Simulation summary

| Formula | Space group | Case | Method | Remark | Isotropic ⁹¹Zr hyperfine coupling a [MHz] |
|---|---|---|---|---|---|
| monoclinic zirconium dioxide | - | Ge–Ge complex (Ge_Zr–Ge_Zr), charge +1, spin 1/2, about Ci symmetry, nucleus: Zr with 7 O at 2.02 to 2.72 Å, 2.72 Å from the atom with the most spin, mean of 2 alike | r²SCAN on HSE06 geometries | the isotropic part is numerically unsure by about 3 MHz; the isotropic part lacks core polarization; in a test radical the isotropic part was over 25% off the all-electron value | 1.11 |
| HfO2 | Pca21 | Zr on Hf's site next to interstitial O, charge -1, spin 1/2, about C1 symmetry, nucleus: Zr with 8 O at 2.05 to 2.32 Å, part of the defect, 4.3 Å from the atom with the most spin | hybrid DFT (HSE06) | this charge is never the stable one; the isotropic part is numerically unsure by about 3 MHz; the electron may be partly the host's own; the isotropic part lacks core polarization | -9.22 |
| ordered Hf0.5Zr0.5O2 | Pc, No. 7 | Sc–Y complex (Sc_Hf–Y_Hf), polar orthorhombic phase, Hf and Zr in alternate (001) planes, charge -1, spin 1/2, about C1 symmetry, nucleus: Zr with 7 O at 2.04 to 2.24 Å, 2.14 Å from the atom with the most spin | PBEsol on HSE06 geometries | this charge is never the stable one; the isotropic part is numerically unsure by about 3 MHz; the isotropic part lacks core polarization | 4.96 |
| alpha-quartz silicon dioxide | - | F–Zr complex (F_O–Zr_Si), charge 0, spin 1/2, about C1 symmetry, nucleus: Zr with 3 O at 1.92 to 1.95 Å and 1 F at 2.24 Å, part of the defect and with the most spin | r²SCAN on HSE06 geometries | hardly checked against measurements for such a metal; this charge is never the stable one; much of the isotropic part may be the PAW potential's error; the isotropic part is numerically unsure by about 3 MHz; the orbital term is left out, and may be large; the isotropic part lacks core polarization; in a test radical the isotropic part was over 25% off the all-electron value | -322 |
| w-aluminum nitride | - | Zr–vacancy complex (Zr_Al–V_N), charge 0, spin 1, about Cs symmetry, nucleus: Zr with 4 N at 2.10 to 2.86 Å, part of the defect and with the most spin | DD-PBE0 on HSE06 geometries | hardly checked against measurements for such a metal; much of the isotropic part may be the PAW potential's error; the isotropic part is numerically unsure by about 3 MHz; the orbital term is left out, and may be large; the isotropic part lacks core polarization | 16.4 |
| zircon-type ZrSiO4 | - | Al–Y complex (Al_Si–Y_Zr), charge -1, spin 1/2, about Cs symmetry, nucleus: Zr with 8 O at 2.11 to 2.28 Å, 2.28 Å from the atom with the most spin | PBEsol on HSE06 geometries | the isotropic part is numerically unsure by about 3 MHz; the isotropic part lacks core polarization | 5.45 |
| β-Ga2O3 | C2/m | Li on Ga's site next to Zr on Ga's site, charge 0, spin 1/2, on the Ga site with 4 O at a mean 1.84 Å and the Ga site with 6 O at a mean 2.00 Å, about C1 symmetry, nucleus: Zr with 6 O at 1.92 to 2.29 Å, part of the defect, 4.48 Å from the atom with the most spin | DD-PBE0 on HSE06 geometries | the isotropic part is numerically unsure by about 3 MHz; the isotropic part lacks core polarization | -0.49 |
| A-type lanthana | - | Zr–O complex (Zr_La–O_i), charge 0, spin 1/2, about Cs symmetry, nucleus: Zr with 5 O at 2.01 to 2.13 Å, part of the defect, 3.33 Å from the atom with the most spin | PBEsol on HSE06 geometries | this charge is never the stable one; the isotropic part is numerically unsure by about 3 MHz; the isotropic part lacks core polarization | 1.79 |